## Sb2SiO5 (C2/c)
r2SCAN+rVV10 with the gap of HSE06, with independent particles results
film extinction coefficient at 193 nm: 0.85
film refractive index at 193 nm: 2.47

## Ir2Os2BaB4 (P-4)
r2SCAN, with independent particles results
film extinction coefficient at 193 nm: 1.79
film refractive index at 193 nm: 1.86
absorber thickness for OD = 3 at λ = 193 nm: 60 nm

## Au3MgBa3 (C2/m)
r2SCAN, with independent particles results
film extinction coefficient at 193 nm: 1.38
film refractive index at 193 nm: 0.89

## Pb3MoO6 (Cmc21)
r2SCAN with the gap of HSE06, with independent particles results
film extinction coefficient at 193 nm: 1.29
film refractive index at 193 nm: 2.33

## AsP (R3m)
r2SCAN, with independent particles results
film extinction coefficient at 193 nm: 2.79
film refractive index at 193 nm: 1.21

## ReB3 (P-3m1)
r2SCAN, with independent particles results
film extinction coefficient at 193 nm: 2.12
film refractive index at 193 nm: 2.65

## WAlGdO6 (Pna21)
r2SCAN with the gap of HSE06, with independent particles results
film extinction coefficient at 193 nm: 1.21
film refractive index at 193 nm: 2.04

## Mg3Te2Se (Imm2)
r2SCAN+rVV10 with the gap of HSE06, with independent particles results
film extinction coefficient at 193 nm: 1.88
film refractive index at 193 nm: 2.12

## CoFe2N3 (Imm2)
r2SCAN, with independent particles results
film extinction coefficient at 193 nm: 1.44
film refractive index at 193 nm: 1.28

## Cd2Sb2O4IBr (Pm)
r2SCAN+rVV10 with the gap of HSE06, with independent particles results
film extinction coefficient at 193 nm: 1.44
film refractive index at 193 nm: 2.54

## chalcopyrite InAgS2
r2SCAN+rVV10 with the gap of HSE06, with independent particles results
film extinction coefficient at 193 nm: 1.31
film refractive index at 193 nm: 2.52

## BiDy6O12 (R-3)
r2SCAN with the gap of HSE06, with independent particles results
film extinction coefficient at 193 nm: 0.07
film refractive index at 193 nm: 2.13

## OsTaSb3 (P-4c2)
r2SCAN with the gap of HSE06, with independent particles results
film extinction coefficient at 193 nm: 2.99
film refractive index at 193 nm: 1.65
absorber thickness for OD = 3 at λ = 193 nm: 35 nm

## LiCuFeSnS4 (I-4)
r2SCAN with the gap of HSE06, with independent particles results
film extinction coefficient at 193 nm: 1.23
film refractive index at 193 nm: 2.47

## Ti2MnO5 (Cc)
r2SCAN+U with the gap of HSE06, with independent particles results
film extinction coefficient at 193 nm: 1.17
film refractive index at 193 nm: 2.17

## Al3Ga2SeI9 (P1)
r2SCAN with the gap of HSE06, with independent particles results
film extinction coefficient at 193 nm: 1.20
film refractive index at 193 nm: 2.23

## NbNaSiO5 (Pna21)
r2SCAN with the gap of HSE06, with independent particles results
film extinction coefficient at 193 nm: 1.06
film refractive index at 193 nm: 2.02

## Pt2KS3 (R-3m)
r2SCAN with the gap of HSE06, with independent particles results
film extinction coefficient at 193 nm: 1.05
film refractive index at 193 nm: 2.21

## NiAs-type BiPt (P63/mmc)
r2SCAN, with independent particles results
film extinction coefficient at 193 nm: 1.96
film refractive index at 193 nm: 1.20
absorber thickness for OD = 3 at λ = 193 nm: 57 nm

## Ni3ThDyP3O (P4/nmm)
r2SCAN, with independent particles results
film extinction coefficient at 193 nm: 1.52
film refractive index at 193 nm: 2.44

## ScWMoB6 (P3m1)
r2SCAN, with independent particles results
film extinction coefficient at 193 nm: 1.88
film refractive index at 193 nm: 2.00
absorber thickness for OD = 3 at λ = 193 nm: 56 nm

## Li4Sr3Ge2N6 (C2/m)
r2SCAN with the gap of HSE06, with independent particles results
film extinction coefficient at 193 nm: 1.16
film refractive index at 193 nm: 2.31

## Rh7Ag2In8 (I4/mmm)
r2SCAN, with independent particles results
film extinction coefficient at 193 nm: 1.83
film refractive index at 193 nm: 2.21
absorber thickness for OD = 3 at λ = 193 nm: 57 nm

## Zn3Mg9N8 (P4/mmm)
r2SCAN with the gap of HSE06, with independent particles results
film extinction coefficient at 193 nm: 1.19
film refractive index at 193 nm: 2.06

## Rb2GeSbS4I (P21)
r2SCAN+rVV10 with the gap of HSE06, with independent particles results
film extinction coefficient at 193 nm: 1.33
film refractive index at 193 nm: 2.24

## Ta2Nb8O7 (P4/mmm)
r2SCAN, with independent particles results
film extinction coefficient at 193 nm: 2.07
film refractive index at 193 nm: 1.52
absorber thickness for OD = 3 at λ = 193 nm: 52 nm

## Ge2As2S7 (P-1)
r2SCAN with the gap of HSE06, with independent particles results
film extinction coefficient at 193 nm: 1.48
film refractive index at 193 nm: 2.49

## Y5Gd3O12 (P1)
r2SCAN with the gap of HSE06, with independent particles results
film extinction coefficient at 193 nm: 0.28
film refractive index at 193 nm: 2.58

## LiGe3N4 (Pca21)
r2SCAN+rVV10 with the gap of HSE06, with independent particles results
film extinction coefficient at 193 nm: 0.86
film refractive index at 193 nm: 2.71

## In2RhRu (Fm-3m)
r2SCAN+rVV10, with independent particles results
film extinction coefficient at 193 nm: 1.76
film refractive index at 193 nm: 2.53
absorber thickness for OD = 3 at λ = 193 nm: 58 nm

## Si7Se12S2 (Ibam)
r2SCAN with the gap of HSE06, with independent particles results
film extinction coefficient at 193 nm: 0.91
film refractive index at 193 nm: 2.44

## InBiS2 (I-42d)
r2SCAN+rVV10, with independent particles results
film extinction coefficient at 193 nm: 1.36
film refractive index at 193 nm: 1.77